DFT-HSE06 gives the (01-12) surface of LaAlH6 [R-3m] (ending in H over 2 H, from the bulk band edges) an IP of 6.10 eV.